Calculated properties

Compound	Symmetry	Case	Method	Remark	Defect formation energy [eV]
IrBiSb (iridium bismuth antimonide)	P-1	neutral antimony-on-bismuth antisite defect, 36-site supercell, all Δμ = 0 relative to the elemental phases	MACE-MPA-0 (machine-learned potential)	-	-0.37
Cu3ZnTe4	P-43m	neutral O interstitial, 32-atom cell, from the pure elements	BEEF-vdW	doubtful: it includes the strain energy of another functional's geometry	-0.48
Hf3ZrS2Se6	P1	neutral Se vacancy (site 4 of 4), 36-atom cell, from the pure elements	TM	doubtful: it includes the strain energy of another functional's geometry	3.17
ordered CdS0.125Te0.875	Amm2	neutral tellurium-site vacancy (site 1 of 4), 32-site supercell, all Δμ = 0 relative to the elemental phases	DFT-r2SCAN	-	2.67
Ba3AlN3	P63/m	neutral Al vacancy, 42-atom cell, from the pure elements	vdW-DF-cx	doubtful: it includes the strain energy of another functional's geometry	5.99
TaNbV2O10 (tantalum niobium vanadium oxide)	P1	neutral oxygen-site vacancy (site 7 of 10), 28-site supercell, all Δμ = 0 relative to the elemental phases	DFT-HSE06	-	0.61
Hf6NO	R-3	neutral Hf vacancy, 32-atom cell, from the pure elements	OFR2	doubtful: it includes the strain energy of another functional's geometry	3.60
Mn5Fe7Pd2Ni2	Pm	neutral Ni vacancy (next to 8 Fe and 4 Mn), 32-atom cell, from the pure elements	PET-OMat-S (machine-learned potential)	-	2.11
Nb4Ta2As3P3	C2	neutral arsenic-on-niobium antisite defect (site 3 of 3), 36-site supercell, all Δμ = 0 relative to the elemental phases	DFT-PBEsol	-	4.50
Ga8As5Sb3	Pmm2	neutral Sb vacancy (site 1 of 2), 32-atom cell, from the pure elements	WC	doubtful: it includes the strain energy of another functional's geometry	2.54
ZrIr7 intermetallic	Fm-3m	neutral iridium-site vacancy (next to 10 Ir and 2 Zr), in the iridium-rich limit, using a cell of 32 atoms	vdW-DF-cx	doubtful: it includes the strain energy of another functional's geometry	2.90
Sn4S5	I4/m	neutral S vacancy (5-fold site), 36-atom cell, S-rich	MACE-MPA-0 (machine-learned potential)	-	0.59